Computed values

Within r2SCAN+rVV10, Sn2SeS [P21/m, monoclinic] (temp. 300 K) is found to have a lattice thermal conductivity (kL) of 1.7 W/m·K, a lattice contribution to thermal conductivity in the isotopically pure limit of 1.8 W/m·K, a lattice thermal conductivity at a crystallite size of 100 nm of 1.4 W/m·K, a lattice thermal diffusivity αL of 1.1 mm²/s, a CV of 1.54 MJ/(m³ K) and an anharmonic phonon linewidth as a percentage of phonon frequency (weighted by heat capacity) of 2.1.